Calculated properties

With PBEsol, we obtain for a substitutional Li impurity at the Cd site in double perovskite WCdBa2O6 (sublattice concentration 1/4) (remark: doubtful) a substitution energy of -0.14 eV.
With r²SCAN, we obtain for a substitutional S impurity at the O site (site 2 of 2) in LuGe2TaO8 in I-4, No. 82 (sublattice concentration 1/16) a substitution energy of 4.52 eV.
Calculations on Sb substituting for Te (site 1 of 3) in Mo2V2S5Te3 in P3m1 (1 in 9) with r²SCAN+rVV10 yield a substitution energy of 0.84 eV.
With PBEsol, we obtain for a substitutional Ni impurity at the Pd site (site 2 of 4) in Bi2Pd9Pt in P4/mmm, No. 123 (sublattice concentration 1/18) a substitution energy of 0.67 eV.
With HSE06, we obtain for a substitutional Pt impurity at the Ag site in Cu6Ag in R-3, No. 148 (sublattice concentration 1/4) a substitution energy of -1.00 eV.
With GAM, we obtain for a substitutional Hg impurity at the Al site in Al3Cu2Y in P6/mmm, No. 191 (sublattice concentration 1/18) (remark: doubtful: it includes the strain energy of another functional's geometry) a substitution energy of 1.32 eV.
Calculations on a substitutional Pt impurity at the Ni site in η-carbide-type Ni2Ti4O (sublattice concentration 1/8) with r²SCAN yield a substitution energy of -1.19 eV.
With optPBE-vdW, we obtain for a substitutional Si impurity at the C site in AlTi3C in Cmcm, No. 63 (sublattice concentration 1/6) (remark: doubtful: it includes the strain energy of another functional's geometry) a substitution energy of 2.58 eV.
With r²SCAN, we obtain for a substitutional Pb impurity at the Ga site in Al4Ga2AsSb5 in Pmm2, No. 25 (sublattice concentration 1/8) (remark: doubtful) a substitution energy of 1.30 eV.
Calculations on a substitutional Fe impurity at the Ni site (next to 5 Co, 4 Ni and 3 Pd) in Ni3Pd3Co4 in Cm, No. 8 (sublattice concentration 1/9) with PBEsol yield a substitution energy of -0.19 eV.
With r²SCAN, we obtain for a substitutional Cu impurity at the Co site (next to 4 Co, 6 Fe and 4 Ni) in NiCo3Fe3 in P1, No. 1 (sublattice concentration 1/12) (remark: doubtful: it includes the strain energy of another functional's geometry) a substitution energy of 0.54 eV.
With SevenNet-0 (machine-learned potential), we obtain for a substitutional P impurity at the Bi site in BiCa4Te2Br in I4/mmm, No. 139 (sublattice concentration 1/5) a substitution energy of -0.98 eV.
With rev-vdW-DF2, we obtain for a substitutional Cs impurity at the Ba site in Sn3Au4Ba2Sb in C222, No. 21 (sublattice concentration 1/6) (remark: doubtful: it includes the strain energy of another functional's geometry) a substitution energy of 1.83 eV.
With r²SCAN, we obtain for a substitutional Sb impurity at the Sn site in SnSrO3 in R-3c, No. 167 (sublattice concentration 1/8) (remark: doubtful) a substitution energy of 1.74 eV.
With SG4, we obtain for a substitutional Pb impurity at the Ba site in ZnLa2BaO5 in I4/mcm, No. 140 (sublattice concentration 1/4) (remark: doubtful: it includes the strain energy of another functional's geometry) a substitution energy of 4.00 eV.
Calculations on Cd substituting for Ga in Hf4ZnGa in P4/mcc (1 in 4) with r²SCAN+SOC (remark: doubtful: it includes the strain energy of another functional's geometry) yield a substitution energy of 1.95 eV.
With HSE06, we obtain for a substitutional Si impurity at the Sb site in V6GeSb in Pm-3, No. 200 (sublattice concentration 1/4) a substitution energy of -0.93 eV.
Calculations on C substituting for N (site 2 of 3) in Ga2AlN3 in Cc (1 in 24) with r²SCAN yield a substitution energy of 4.10 eV.
With HSE06, we obtain for a substitutional P impurity at the In site in chalcopyrite InAgSe2 (sublattice concentration 1/10) a substitution energy of 3.22 eV.
Calculations on Ge substituting for Si in Nb2MnSi2 in P4/mbm (1 in 12) with PBEsol (remark: not the ground state) yield a substitution energy of 0.67 eV.
With HSE06, we obtain for a substitutional Li impurity at the Mg site in Ga2MgSe2Te2 in C2, No. 5 (sublattice concentration 1/5) (remark: doubtful: it includes the strain energy of another functional's geometry) a substitution energy of 1.19 eV.
With HSE06, we obtain for Co substituting for Pd in Pd3In in Pm-3m (1 in 24) a substitution energy of -0.42 eV.
With HSE06, we obtain for a substitutional Ru impurity at the Mn site in Al12Mn in Im-3, No. 204 (sublattice concentration 1/4) a substitution energy of -3.36 eV.
Calculations on Bi substituting for Zn (site 3 of 4) in BeZn4Te5 in R3m (1 in 16) with HSE06 (remark: doubtful: it includes the strain energy of another functional's geometry) yield a substitution energy of 3.14 eV.